Computed values

crystal & symmetry & case & method & remark & result \\
\hline
ordered Cd0.125Mg0.875S0.75Se0.25 & P3m1 & ε_biax = +2% in the (0001) plane & GGA-PBEsol & - & average volume per atom 24 Å3/atom \\
Mg2ScSbN4 & Pmn2_1 & - & HSE & - & ρ 4.138 g/cm3; avg. NN distance r_NN 2.025 Å; lattice parameter a 6.907 Å; cell parameter along the b axis 5.910 Å; cell parameter along the c axis 5.335 Å; mean distance d_avg of the 4 nearest atoms from the Sc site 2.103 Å \\
ScAl2BN4 & P2/m & - & r²SCAN & - & calculated min. direct gap 2.164 eV \\
Mo2Ru3 & P3m1 & -0.75% uniaxial strain along [0001] & r²SCAN & - & electronic DOS in a window of about ±0.2 eV centered on the Fermi energy 0.881 states/eV per atom; strain-induced change in total energy 1.232 meV atom⁻¹; σ_uniaxial (tensile > 0) -3.477 GPa \\
Si2H2Cl4 & P21/c & +1.5% uniaxial strain along [001] & HSE & - & calculated VBM–CBM gap 5.8 eV \\
Nb2WSi3C6 & P3m1 & ε_[1-100] = +1%, uniaxial & HSE & - & electronic DOS in a window of about ±0.4 eV centered on the Fermi energy 0.202 states/eV per atom \\
Al6In2N & Fm-3m & - & TM & - & average volume per atom 16 Å3/atom \\
Pt3AlNi4 & Pmm2 & - & HSE & doubtful & average volume per atom 13 Å3/atom \\